Within r2SCAN meta-GGA, Zn2SnO4 (P4122) with Si on 3.12% of the Zn sites (7.7×10²⁰ cm⁻³) (periodic array of neutral dopants, site beside 4 O, at the undoped r2SCAN lattice, site symmetry 2, no spin-orbit coupling) (remark: not checked against measurements; another form is close in energy, and other methods may prefer it) is found to have an ε_F − ε_c for rigid undoped-host bands at matched electron concentration of 1.380 eV and a density of states at E_F with the host bands unperturbed and E_F shifted to give the same electron concentration of 2.2e+21 per eV per cm³.
Within r2SCAN with a full core hole, an O atom (neighbours Zn at 1.91 Å (which has 4 O), In at 2.11 Å (5 O), In at 2.14 Å (6 O), Zn at 2.26 Å (5 O)) in amorphous In-Ga-Zn oxide (In:Ga:Zn = 4:2:3) (defect-free, quenched sample 5, 1 eV broadening, energy scale calibrated to ZnO's measured peak) (remark: not checked against measurements; a learned potential made the glass) is found to have an O K-edge XAS peak cross-section (1st of 2 peaks) of 0.94 Mb and an O K-edge XANES peak height (absolute cross section, 2nd of 2 peaks) of 0.70 Mb.